First-principles data

compound	space group	system	functional	valence band maximum below the vacuum level [eV]	observed
gallium antimonide (112̄0) surface	R3̄m	8.7 Å thick	r2SCAN meta-GGA	4.71	GaSb (F-43m): ionisation energy 4.8 eV (photoemission threshold)